r2SCAN+rVV10 predicts that a gain peak (mostly the symmetric Ge-H stretch of GeH3 bonded to Si) in the infrared difference spectrum (after less before, reacting groups only, field normal to the surface, 20 cm-1 line width) of the step GeH4(g) → GeH3* + H* (at two bonded surface atoms (bare Si and bare Si)) on H/Si(110) (H-capped everywhere but the reacting site) (computational cell 1.3 nm² in area) (remark: the product may have lower forms) has a ν̃_harm of 2113 cm⁻¹.